DFT results

monoclinic Ca$_{2}$YAgSe$_{4}$ (P2/m)
functional: rev-vdW-DF2
hole mass (harmonic mean over directions): 0.527 m_e

tetragonal CsMg$_{2}$Cd$_{2}$P$_{3}$ (P4mm)
functional: AK13
hole mass (harmonic mean over directions): 1.004 m_e

tetragonal La$_{3}$O$_{4}$Cl (P4/mmm)
functional: r²SCAN
remark: doubtful
hole mass (harmonic mean over directions): 1.821 m_e

CuGaC4P2N2 (Cmm2)
functional: r2SCAN+D3(BJ)-ATM
remark: doubtful: it relaxed to a cell whose proportions differ from the given one's by over 8%
hole mass (harmonic mean over directions): 1.994 m_e
highest zone-centre vibration of the computed cell: 2284 cm⁻¹
energy of mixing from CuGaC4N4 and CuGaC4P4 in the P-43m structure: -42.07 meV/atom

Tl2BaSn2Te4 (C2/m)
functional: r²SCAN
hole mass (harmonic mean over directions): 0.208 m_e

Sc2InY2N5 (I4mm)
functional: GGA-PBEsol
remark: doubtful: the gap is so narrow that the bands may be inverted
hole mass (harmonic mean over directions): 0.380 m_e

Ba2MgS2BrCl (I4mm)
functional: HSE
hole mass (harmonic mean over directions): 0.775 m_e
energy of mixing from Ba2MgS2Br2 and Ba2MgS2Cl2 in the I4/mmm structure: 1.293 meV/atom

Sr4PbS5 (I4/m)
functional: mBEEF
hole mass (harmonic mean over directions): 0.474 m_e

Bi3SbP4S4 (P1)
functional: rVV10
hole mass (harmonic mean over directions): 0.344 m_e
shear modulus (Hill average): 12.04 GPa
Young's modulus (Hill average): 30.57 GPa
highest zone-centre vibration of the computed cell: 426.3 cm⁻¹
Poisson's ratio (Hill average): 0.270

trigonal Cd$_{5}$SnS$_{5}$Te (P3m1)
functional: r²SCAN
remark: doubtful: the gap is so narrow that the bands may be inverted
hole mass (harmonic mean over directions): 0.610 m_e

tetragonal MgGa$_{2}$GeN$_{4}$ (I$\bar{4}$)
functional: r²SCAN
hole mass (harmonic mean over directions): 0.524 m_e

Zn2ZrO4 (Imma)
functional: GGA-PBEsol
hole mass (harmonic mean over directions): 1.399 m_e
shear modulus (Hill average): 55.69 GPa
Young's modulus (Hill average): 149.2 GPa
Poisson's ratio (Hill average): 0.340
longitudinal speed of sound in a polycrystal: 6.318 km/s

PtGe3S4Se2Te2 (P1)
functional: r2SCAN+D3(BJ)
remark: doubtful
hole mass (harmonic mean over directions): 0.605 m_e

cubic Na$_{3}$AuO (Pm$\bar{3}$m)
functional: GGA-PBEsol
hole mass (harmonic mean over directions): 0.611 m_e
shear modulus (Hill average): 21.64 GPa
Young's modulus (Hill average): 53.69 GPa
elastic constant C11: 69.26 GPa
elastic constant C12: 17.09 GPa

Be3CdZn2S6 (P3m1)
functional: GGA-PBEsol
hole mass (harmonic mean over directions): 0.636 m_e
shear modulus (Hill average): 37.62 GPa
Young's modulus (Hill average): 97.61 GPa
elastic constant C11: 125.6 GPa
elastic constant C12: 52.56 GPa

trigonal Sr$_{3}$SSe$_{2}$ (P$\bar{3}$m1)
functional: GGA-PBEsol
hole mass (harmonic mean over directions): 0.463 m_e
shear modulus (Hill average): 30.87 GPa
Young's modulus (Hill average): 76.24 GPa
elastic constant C11: 86.59 GPa
elastic constant C12: 24.53 GPa

monoclinic AuAlS$_{2}$ (C2)
functional: TASK
hole mass (harmonic mean over directions): 0.430 m_e

rhombohedral NaAlSe$_{2}$ (R$\bar{3}$m)
functional: BEEF-vdW
hole mass (harmonic mean over directions): 0.570 m_e
shear modulus (Hill average): 31.50 GPa
Young's modulus (Hill average): 77.53 GPa
elastic constant C11: 105.1 GPa
elastic constant C12: 32.64 GPa

monoclinic CsKIn$_{2}$O$_{2}$ (Cm)
functional: SOGGA
hole mass (harmonic mean over directions): 1.143 m_e

BeCdSe2 (Pmn21)
functional: r²SCAN
remark: doubtful
hole mass (harmonic mean over directions): 0.758 m_e

tetragonal CsRbCdZrO$_{4}$ (I$\bar{4}$)
functional: r2SCAN+D3(BJ)
remark: doubtful
hole mass (harmonic mean over directions): 2.788 m_e

tetragonal Mg$_{3}$Cd$_{3}$S$_{4}$Se$_{2}$ (P4mm)
functional: GGA-PBEsol
hole mass (harmonic mean over directions): 0.563 m_e
shear modulus (Hill average): 41.84 GPa
Young's modulus (Hill average): 106.1 GPa
elastic constant C11: 131.1 GPa
elastic constant C12: 50.55 GPa

rhombohedral TiSn$_{3}$S$_{7}$Se (R3m)
functional: r²SCAN
remark: doubtful
hole mass (harmonic mean over directions): 0.953 m_e

trigonal BaSbAsO$_{6}$ (P312)
functional: TPSS
remark: doubtful
hole mass (harmonic mean over directions): 3.545 m_e

monoclinic KSePS (Cc)
functional: AM05
remark: doubtful
hole mass (harmonic mean over directions): 1.852 m_e

YAgS2 (C2/m)
functional: MVS
hole mass (harmonic mean over directions): 0.515 m_e

trigonal GeGaAsS (P3m1)
functional: TM
hole mass (harmonic mean over directions): 0.354 m_e

tetragonal Bi$_{3}$O$_{4}$I (P4/mmm)
functional: BEEF-vdW
hole mass (harmonic mean over directions): 1.272 m_e
shear modulus (Hill average): 29.73 GPa
Young's modulus (Hill average): 76.24 GPa
elastic constant C11: 127.1 GPa
elastic constant C12: 65.78 GPa

monoclinic RbPbH$_{2}$ (C2)
functional: r²SCAN
hole mass (harmonic mean over directions): 1.276 m_e

tetragonal KNaLiVSe$_{4}$ (I$\bar{4}$)
functional: r2SCAN+D3(BJ)
hole mass (harmonic mean over directions): 1.793 m_e
highest zone-centre vibration of the computed cell: 372.3 cm⁻¹

trigonal MgZn$_{5}$S$_{3}$Se$_{3}$ (P3m1)
functional: r²SCAN
hole mass (harmonic mean over directions): 0.405 m_e

monoclinic Ca$_{2}$WSe$_{5}$ (C2)
functional: r²SCAN
hole mass (harmonic mean over directions): 1.104 m_e